Computed values

Task: estimate the rev-vdW-DF2 result for the band of the Si-O stretch of O bonded to Mo and Si (mixed with the Mo-O stretch of O bonded to Mo and Si; one mode per cell) at the reacting site before the step O-MoOCl3* + H2S → O-MoOCl2(SH)* + HCl (earlier: MoOCl4 binds at O-H and loses Cl as HCl) on (101) surface of α-cristobalite SiO2 with 4.9 Q³ silanols/nm² (supercell cross-section 1.6 nm²) (remark: such values missed their lab check in r2SCAN+rVV10).
Answer: harmonic normal-mode frequency 934 cm⁻¹

Q: What does rev-vdW-DF2 give for the band of the antisymmetric Ir-O stretch of O bonded to two Ir and Ru (one mode per cell) at the reacting site after the step RuCp2 → Ru(C5H5)* + C5H5* on iridium(111) carrying a quarter monolayer of oxygen in fcc hollows, (2×2) (supercell cross-section 1.0 nm²) (remark: such values missed their lab check in r2SCAN+rVV10; the product may have lower forms)?
A: The harmonic normal-mode frequency is 289 cm⁻¹.

Q: What does GGA-PBEsol give for the band of the antisymmetric N-C stretch of CH3 bonded to N (one mode per cell) at the reacting site after the step SiMe3(NMe2) → SiMe3* + NMe2* on clean Si(100)-p(2×2) with buckled dimers (supercell cross-section 1.2 nm²) (remark: the product may have lower forms)?
A: The harmonic normal-mode frequency is 1193 cm⁻¹.

Q: What does GGA-PBEsol give for the band of the Al-O stretch of O bonded to Al, Ga and Zn (mixed with the Ga-O stretch of O bonded to Al, Ga and Zn; skeletal bend at Zn bonded to five O; one mode per cell) at the reacting site before the step AlMe2* → AlMe* + Me* (earlier: AlMe3 monomer dissociates at its bond to Me) on bare amorphous InGaZnO4 (1.2 nm² cell) (remark: such values missed their lab check in r2SCAN+rVV10; one small patch, and a learned potential made the glass)?
A: The harmonic normal-mode frequency is 850 cm⁻¹.

Q: What does GGA-PBEsol give for the band of the antisymmetric Hf-O stretch of OH bonded to two Hf (one mode per cell) at the reacting site after the step O-H* + O-MoO2Cl* → (O)2MoO2* + HCl (earlier: MoO2Cl2 binds at O-H and loses Cl as HCl) on hydroxylated (001) surface of monoclinic HfO2 with 7.6 bridging OH groups per nm² (supercell cross-section 1.1 nm²) (remark: such values missed their lab check in r2SCAN+rVV10; the product may have lower forms; less sure, as it couples to atoms that were held)?
A: The harmonic normal-mode frequency is 595 cm⁻¹.

Q: What does rev-vdW-DF2 give for the band of the wag of NH2 bonded to Si (mixed with the Si-N stretch of NH2 bonded to Hf and Si; one mode per cell) at the reacting site after the step N-H* + N-Hf(NH2)3* → (N)2Hf(NH2)2* + NH3 (earlier: HfCl4 binds at N-H and loses Cl as HCl, then NH3 replaces the grafted group's Cl with NH2, releasing HCl (three times)) on (0001)-oriented β-Si3N4 with 6.0 NH2 and 6.0 NH surface species per nm² (supercell cross-section 1.5 nm²) (remark: such values missed their lab check in r2SCAN+rVV10; the product may have lower forms)?
A: The harmonic normal-mode frequency is 730 cm⁻¹.

Task: estimate the rev-vdW-DF2 result for the band of the antisymmetric Al-O stretch of O bonded to three Al and Hf (mixed with the symmetric Hf-O stretch of O bonded to three Al and Hf; Al-O stretch of O bonded to three Al and Hf; the higher in wavenumber of 2 such; one mode per cell) at the reacting site before the step HfCl3* → HfCl2* + Cl* (earlier: HfCl4 dissociates at its bond to Cl) on pristine (0001) facet of alpha-Al2O3 (supercell cross-section 1.4 nm²) (remark: such values missed their lab check in r2SCAN+rVV10; other bonds also changed, which the equation doesn't show).
Answer: harmonic normal-mode frequency 778 cm⁻¹

Q: What does rev-vdW-DF2 give for the band of the skeletal bend at N bonded to two C, Hf and Ru (one mode per cell) at the reacting site after the step Hf(NMe2)4 → Hf(NMe2)3* + NMe2* on (2×2)-O/Ru(0001), 0.25 ML in hcp hollow sites (supercell cross-section 1.0 nm²) (remark: such values missed their lab check in r2SCAN+rVV10; the product may have lower forms)?
A: The harmonic normal-mode frequency is 430 cm⁻¹.